Simulation summary

| formula | space group | system | method | electronic DOS in a window of about ±0.4 eV centered on the Fermi energy [states/eV per atom] | spin polarization ratio near the Fermi energy [%] | net spin magnetisation per cell [Bohr magnetons] | largest local magnetic moment (spin contribution) [Bohr magnetons] |
|---|---|---|---|---|---|---|---|
| W3Mo3Pt2 | P4mm | Mn substituting for W (next to 2 Mo, 4 Pt and 6 W), 1 in 12 | GGA-PBEsol | 0.813 | -1.71 | 1.136 | 1.297 |